First-principles data

Within PBEsol, K4Ta3NbO12 in Im-3m is found to have a formation energy per atom of -2.72 eV atom⁻¹.
K2Ta2Se3S in P3m1 was studied in LDA, where its formation energy per atom equals -1.10 eV atom⁻¹.
WSbBi in C2/m was studied in TM (remark: doubtful: it includes the strain energy of another functional's geometry), where its formation energy per atom equals 0.16 eV atom⁻¹.
La6GdSe8 in Fm-3m was studied in PET-OMat-S (machine-learned potential), where its formation energy per atom equals -2.00 eV atom⁻¹.
Zr4PdNi in I422 was studied in PET-OMat-S (machine-learned potential), where its formation energy per atom equals -0.39 eV atom⁻¹.
CoRh2Te2Se2 in Imma was studied in r2SCAN+rVV10 (remark: doubtful: it includes the strain energy of another functional's geometry), where its formation energy per atom equals -0.32 eV atom⁻¹.
Within r2SCAN, RuPt4Zn in P4/mmm (remark: doubtful: it includes the strain energy of another functional's geometry) is found to have a formation energy per atom of -0.21 eV atom⁻¹.
Within BEEF-vdW, Sc4SbTeSeS in P2/m (remark: doubtful: it includes the strain energy of another functional's geometry) is found to have a formation energy per atom of -1.35 eV atom⁻¹.
hafnium(IV) oxide in Pca21 was studied in PBEsol, where its formation energy per atom equals -3.55 eV atom⁻¹. In experiments on HfO2 (phase not stated), the formation enthalpy is -1118 kJ/mol (298 K).
Within LDA, W3CAs in Cmcm (remark: doubtful: it includes the strain energy of another functional's geometry) is found to have a formation energy per atom of 0.15 eV atom⁻¹.
MgPb2S2Se in I4mm was studied in r2SCAN, where its formation energy per atom equals -0.90 eV atom⁻¹.
HfRhSn in Pnma was studied in HSE06, where its formation energy per atom equals -0.77 eV atom⁻¹.